{"formula": "CoNiO3", "sg": "R-3, rhombohedral", "case": "transition: Curie", "xc": "r²SCAN+U fit to orders, Monte Carlo", "Curie temperature by the fit to orders [K]": 126}
{"formula": "Sr2CrOsO6", "sg": "R-3", "case": "transition: Curie", "xc": "r²SCAN+U fit to orders, Monte Carlo", "Curie temperature by the fit to orders [K]": 522, "lab value": "Curie temperature = 725 K"}
{"formula": "ClCrO", "sg": "Pmmn, orthorhombic", "case": "transition: Curie", "xc": "r²SCAN+U fit to orders, Monte Carlo", "Curie temperature by the fit to orders [K]": 60}
{"formula": "α-O5SV", "xc": "r²SCAN+U+rVV10 fit to orders, Monte Carlo", "Curie temperature by the fit to orders [K]": 6, "lab value": "Curie temperature = 4.2 K (α, approximate)"}
{"formula": "Cr5NaSe8", "sg": "C2/m, monoclinic", "xc": "r²SCAN fit to orders, Monte Carlo", "Curie temperature by the fit to orders [K]": 156}
{"formula": "Fe8Ge3O16", "sg": "P1, triclinic", "case": "transition: Curie", "xc": "r²SCAN+U fit to orders, Monte Carlo", "Curie temperature by the fit to orders [K]": 305}
{"formula": "CoF2", "sg": "P-3m1, trigonal", "case": "transition: Curie", "xc": "r²SCAN+U fit to orders, Monte Carlo", "Curie temperature by the fit to orders [K]": 49}
{"formula": "CoF6Fe", "sg": "P-1, triclinic", "case": "transition: Curie", "xc": "r²SCAN+U fit to orders, Monte Carlo", "Curie temperature by the fit to orders [K]": 406}